We ran rev-vdW-DF2//r2SCAN+rVV10 on the reaction [C2H3O2]* + Ru(acac)2(CO)2 → [C2H3O2]Ru(acac)2(CO)* + CO (Ru(acac)2(CO)2 = bis(acetylacetonato)dicarbonylruthenium) at a full inhibitor layer of acetic acid (bound by AcOH + OH* → C2H3O2* + H2O; 3.4 per nm²), less one molecule per cell, on amorphous SiO2 with 4.1 OH per 100 Å² of surface (supercell area of 1.45 nm²) (remark: not checked against measurements; an unconfirmed saddle; one patch of a glass that a learned potential made; the slab has a lower form) and found that its transition-state energy relative to the separated reactants is 1.73 eV and its reaction barrier from the adsorbed state is 2.63 eV.